* Si-I, Cd on a lattice site (Cd_Si), charge 0, spin 1, about C3v symmetry, nucleus: Si with 3 Si at 2.33 Å and 1 Cd at 2.47 Å, 4.18 Å from the atom with the most spin: r2SCAN on HSE06 geometries (remark: the ground state is unsure) Voronoi spin population of the atom 0.009 electrons
* clean Mo(110) surface, Mo(CO)6 adsorbed on a full inhibitor layer of ethanol (bound by EtOH → C2H5O* + ½ H2; 5.9 per nm²), less one molecule per cell,, 1.54 nm² periodic slab, gas held at 10 Pa: transition-state theory on rev-vdW-DF2//r2SCAN+rVV10 (remark: not checked against measurements; the adsorbed molecule has taken so much charge that it has all but reacted; the inhibitors move aside, over an unknown barrier; the reference layer relaxed to a lower form; with estimated vibrations) log₁₀ of the equilibrium fractional surface coverage of the undissociated molecule at 250 °C, reactions excluded 0.0
* Lu6MoSb2 [P-62m], after r2SCAN structural relaxation: LAK + Boltzmann transport with a constant relaxation time (remark: the same calculation in r2SCAN missed its lab check on Hall coefficients for a constant mean free path; without dispersion, so weakly bound layers or chains may lie too far apart; a component's sign depends on the scattering that is assumed; so anisotropic that a polycrystal's value can lie far from the mean) 295 K ordinary Hall coeff. (low field, B along a, − for electrons, + for holes) -164 ×10⁻¹⁰ m³/C, initial slope dρ_H/dB of the ordinary Hall resistivity at 295 K for B ∥ c (negative if electron-like) -31.8 ×10⁻¹⁰ m³/C, orientationally averaged weak-field ordinary Hall coefficient at 295 K -120 ×10⁻¹⁰ m³/C
* bare Cu(111), reaction [I]* + Hf(NMe2)4 → NMe2* + [I]Hf(NMe2)3 (Hf(NMe2)4 = tetrakis(dimethylamido)hafnium) at a full inhibitor layer of iodoethane (bound by EtI → C2H5* + I*; 2.7 per nm²), less one molecule per cell,, 1.48 nm² cell, gas at 10 Pa: transition-state theory on optB88-vdW//r2SCAN+rVV10 (remark: not checked against measurements; with estimated vibrations) log10[k(250 °C)/s⁻¹] for the adsorbed precursor state reacting -1.9